* Al$_2$Ga$_5$P$_3$Sb$_4$ (R3m): PBE0 calculated band-gap energy 0.8 eV
* TlSbF4 (C2), +2% biaxial strain in the (001) plane, other dimensions held: WC calculated band-gap energy 4.3 eV
* Ga$_2$MnBaGe (P4/mmm), +1.2% biaxial strain parallel to (100): HSE06 calculated band-gap energy 0.0 eV
* MnCo2Zn4 (R-3m): BLYP calculated band-gap energy 0.0 eV
* Nb$_6$C$_3$N (R3): r2SCAN+SOC calculated band-gap energy 0.0 eV
* SiO2 (C2), -1.5% uniaxial strain along [100]: HSE06 calculated band-gap energy 7.6 eV; vs experimental value: unstrained SiO2 (α-quartz, P3121): band gap 8.9 eV
* La$_2$NCl (R-3m), fixed La$_2$CCl cell: r²SCAN calculated band-gap energy 0.0 eV
* Al$_2$ScN$_3$ (I-4m2): DD-RSH-CAM calculated band-gap energy 4.3 eV
* CaZnP (C2/m), +1% uniaxial strain along [010]: HSE12s calculated band-gap energy 1.1 eV
* Na$_2$BrI (R-3m): RS-DDH calculated band-gap energy 5.4 eV
* Al$_2$AgNiRu (I4mm), +0.75% biaxial strain parallel to (001): LDA (VWN) calculated band-gap energy 0.0 eV
* SnGe$_3$ (Imm2): HSE06 calculated band-gap energy 0.0 eV
* Ti$_3$N$_2$ (R-3c), fixed Zr$_3$N$_2$ cell: HSE06 calculated band-gap energy 0.0 eV
* AgBa$_2$LiBr$_6$ (R3): DD-RSH-CAM calculated band-gap energy 5.9 eV
* MgNiY$_2$ (P4/mmm): HISS calculated band-gap energy 0.0 eV
* SnIn$_2$Te (I-42d): HSE06 calculated band-gap energy 0.2 eV
* La4Pd3O8 (I4/mmm), +1.6% biaxial strain in the (001) plane, other dimensions held: TM calculated band-gap energy 0.0 eV
* CoCuS$_2$ (P2$_1$/m): evGW0@r2SCAN calculated band-gap energy 1.2 eV
* BiSbOS2 (P4/nmm): HISS+SOC calculated band-gap energy 0.5 eV
* MgSrPCl (P3m1): r²SCAN calculated band-gap energy 2.4 eV
* Bi$_3$Sr$_6$IBr$_2$ (C2/m), (001) biaxial strain, ε$_∥$ = +4.5%, ε$_⊥$ = 0: HSE06 calculated band-gap energy 1.3 eV
* La4In4SeS (C2/m): HSE06 calculated band-gap energy 0.0 eV
* hexagonal TiZnO$_3$, uniaxial strain ∥ [0001]: +2.25%: B3LYP calculated band-gap energy 5.0 eV; vs experimental value: unstrained TiZnO3 (R-3): band gap 3.06 eV
* SnRb$_2$Cl$_4$Br$_2$ (I4/mmm): HSE06 calculated band-gap energy 3.2 eV